Simulation summary

According to DFT (r2SCAN), Cu(Pd) (next to 6 Au and 6 Pd) in Pd5Au6 in C2/m, #12 (1 in 15) has an energy of substitution of -0.11 eV.
At the r2SCAN+SOC level, Ga substituting for Zn (site 1 of 4) in Ta3MoZn8 in P3m1 (1 in 24) (remark: doubtful: it includes the strain energy of another functional's geometry) shows an energy of substitution of -0.36 eV.
At the SevenNet-0 (machine-learned potential) level, Lu(Ir) (site 1 of 2) in FeIr3 in P4/mmm, #123 (1 in 24) shows an energy of substitution of -1.41 eV.
According to DFT-PBEsol, Al(Mg) (12-fold site) in dimagnesium germanide (Mg2Ge) in P4/nmm, #129 (1 in 16) has an energy of substitution of 0.21 eV.
According to DFT-PBEsol, Sb(S) (site 2 of 3) in wurtz-stannite Cu2MnSiS4 (1 in 16) has an energy of substitution of 2.46 eV.
At the BEEF-vdW level, Bi(Ta) (site 1 of 2) in 4Hb-tantalum(IV) selenide (1 in 16) (remark: doubtful: the cells may differ in a second way, such as a distortion that only some of them made, so their differences needn't come from the stated change) shows an energy of substitution of 3.12 eV.
At the hybrid DFT (HSE06) level, Sc substituting for Zr in Hf3Zr2Ge3 in P63/mcm (1 in 8) (remark: doubtful) shows an energy of substitution of 0.05 eV.
According to hybrid DFT (HSE06), Cu(Si) in CsCl-type ruthenium monosilicide in Pm-3m, #221 (1 in 16) (remark: doubtful) has an energy of substitution of 1.09 eV.
According to PET-OMat-S (machine-learned potential), Cd(Al) (site 1 of 2) in Ti2Ru5Al3 in P-1, #2 (1 in 9) has an energy of substitution of 2.94 eV.
According to r2SCAN+D3(BJ), P substituting for Se (site 3 of 4) in AsSe2 in C2/m (1 in 24) has an energy of substitution of 0.66 eV.
At the MACE-MPA-0 (machine-learned potential) level, Cu substituting for Mn (site 1 of 2) in Ti4Mn3Rh in Pmmm (1 in 12) shows an energy of substitution of 0.59 eV.
According to DFT (r2SCAN), Si(Ge) in Sr3GeO5 in I4/mcm, #140 (1 in 4) has an energy of substitution of -3.91 eV.